DFT results

| Crystal | Case | Theory | Remark | Surface reaction barrier from the adsorbed reactant, E_act [eV] | ETS relative to separated reactants [eV] | Eb,rev referenced to the adsorbed products [eV] | Overall activation energy, largest rise from any state to a later one, with desorption included [eV] |
|---|---|---|---|---|---|---|---|
| amorphous SiO2 with a surface OH concentration of 4.1 per nm² | reaction O-H* + SiH3(NSi2H6) → O-SiH3* + disilazane (first ligand exchange), 1.45 nm² supercell | rev-vdW-DF2//r2SCAN+rVV10 | r2SCAN+rVV10 missed its lab check on barriers; one patch of a glass that a learned potential made | 0.50 | -0.15 | 0.80 | 0.50 |